Simulation summary

## Sc$_8$GeTe$_4$Se$_3$ in R$\bar{3}$m
r²SCAN results
bulk elastic modulus: 75 GPa

## ordered RuSb$_{1.5}$P$_{0.5}$ in Pm
r²SCAN results
bulk elastic modulus: 136 GPa

## Ag$_2$PSe$_3$ in P2$_1$2$_1$2$_1$
r²SCAN results
bulk elastic modulus: 34 GPa

## ScNiC in P42/mmc
r²SCAN results
bulk elastic modulus: 162 GPa